Computed values

formula  symmetry  system  method  result
Hf3Zr2S3Se7  P3m1  -  r2SCAN+D3(BJ)  directional harmonic mean hole mass ⟨1/mh*⟩⁻¹ 0.295 m_e
ZrSiC2  R3m  -  r2SCAN0  calculated bandgap 2.56 eV
Pb2P2O7  P21/c  +1.5% biaxial strain in the (001) plane  PBEsol  longest center-to-vertex distance in the P coordination polyhedron 1.597 Å; lattice strain Δd/d0 of the (001) planes -0.349 %
CoAg3Cu2Sn6  P-3m1  +2% uniaxial strain parallel to [11-20]  PBEsol  lattice parameter a 4.133 Å; lattice constant c 15.96 Å; volumetric mass density 8.457 g/cm³; average nearest-neighbour interatomic distance 2.635 Å; minimum first-shell distance around Cu 2.432 Å; longest center-to-vertex distance in the Cu coordination polyhedron 2.757 Å